Calculated properties

crystal  symmetry  system  method  result
GeSiN2O  Cc  Cc order with 43% unlike pairs  PBEsol  V/N 12.9 Å³/atom
Na4Ti3Cr2O12  P1  -  PBE+U  net spin moment 0.19 Bohr magnetons per atom